With HSE06, we obtain for Mn2FeS4 (No. 74) a calculated E_gap of 0.00 eV. Calculations on MnIn2F8 (C2/m) with HSE06 yield a calculated E_gap of 3.21 eV. Calculations on Zr2FeCo2 (No. 71) with r2SCAN yield a calculated E_gap of 0.00 eV. Calculations on CsC10 (No. 204) with HSE06 yield a calculated E_gap of 0.89 eV. Calculations on Rb2(PF6)Cl (C2/m) with HSE06 yield a calculated E_gap of 6.37 eV. Calculations on YRuGe2 (No. 71) with r2SCAN yield a calculated E_gap of 0.00 eV. Calculations on TlMgPuBr6 (No. 163) with HSE06 yield a calculated E_gap of 3.28 eV. With HSE06, we obtain for BaCu4P10 (R3m) a calculated E_gap of 0.70 eV. With HSE06, we obtain for Eu3P3N7 (P2/c) a calculated E_gap of 2.25 eV. With r2SCAN+rVV10, we obtain for C12H12FN5O3 (No. 2) a calculated E_gap of 3.68 eV. With r2SCAN+rVV10, we obtain for Rb5ICl4 (No. 12) a calculated E_gap of 4.43 eV. Calculations on PbOsF7 (No. 2) with HSE06 yield a calculated E_gap of 3.53 eV. Calculations on SrCuP (No. 194) with HSE06 yield a calculated E_gap of 0.36 eV. Calculations on PbPa2O7 (No. 166) with HSE06 yield a calculated E_gap of 1.87 eV. Calculations on ZrCuAu2 (No. 59) with r2SCAN yield a calculated E_gap of 0.00 eV. Calculations on Li2P3 (No. 12) with HSE06 yield a calculated E_gap of 1.46 eV.